crystal	space group	functional	remark	energy of formation [eV/atom]
Ag2As2S3Se3	Cm	DFT-PBEsol	-	0.02
WTiSe4	Pmma	PET-MAD-S 1.6 (machine-learned potential)	doubtful: it includes the strain energy of another functional's geometry	-0.85